| Formula | Space group | Functional | Formation enthalpy [eV per atom] |
|---|---|---|---|
| Na3CeSb3Se8 | R-3m | r2SCAN+rVV10 | -0.9 |
| YLa2Ba3Te6 | No. 12 | r2SCAN+rVV10 | -1.9 |
| Na4Sc3US8 | R-3m | r2SCAN | -1.9 |
| Ga2Ag2La | No. 129 | r2SCAN | -0.4 |